Simulation summary

Calculations on a Zn-for-Si substitution (site 4 of 4) in NbW3Si8 (P4/mmm, #123) (1 in 32) with r2SCAN yield a substitution energy of 1.17 eV.

Calculations on a S-for-O substitution (site 3 of 3) in Gd2Ge2O7 (gadolinium pyrogermanate) (C2/m, #12) (1 in 21) with PBEsol yield a substitution energy of 2.66 eV.

With RS-DDH, we obtain for K2SrThSe4 (P2/m, #10) a calculated widest gap near the Fermi level of 3.339 eV and a calculated gap between filled and empty levels of 3.339 eV.

Calculations on Sc2Ni6B (Fm-3m, #225) with LDA yield a density of states within about 0.2 eV of the Fermi level of 0.702 states/eV per atom.

Calculations on a thin film exposing the (010) face of AgIn5 (about 13 Å thick, with Ga for the outermost In) with HSE06 yield a calculated band gap of 0.00 eV.

With r2SCAN+D3(BJ), we obtain for an atomically thin sheet of Hf3SnS8 (P2/m, #10) (2 layers) an electron affinity of 5.64 eV.

Calculations on the (100) surface of LaAuZn2Si (Imm2, #44) (12.7 Å film) with SevenNet-0 (machine-learned potential) yield a surface energy of 0.82 J/m2.

With r2SCAN, we obtain for the (010) surface of Ba4AsSe2 (Cmcm) (15.1 Å film) (remark: doubtful) a density of states within about 0.2 eV of the Fermi level of 0.562 states/eV per atom.

Calculations on the (010) surface of Au2Cu13 (P-1) (10.8 Å film) with HSE06 yield a calculated band gap of 0.00 eV.

Calculations on the (10-10) surface of Mg3Y2Au4 (P-3m1, #164) (12.3 Å film) with PET-OMAD-S (machine-learned potential) (remark: doubtful: the cell's symmetry or starting geometry may have kept it from a lower structure) yield a surface energy of 1.10 J/m2.

Calculations on Rb3O4F (I4/mmm, #139) with r2SCAN yield a formation energy of -1.30 eV/atom.

Calculations on the (110) surface of Pb2Sn4S3Se3 (P2/m) (10.8 Å film) with r2SCAN+rVV10 yield an electron affinity of 4.23 eV.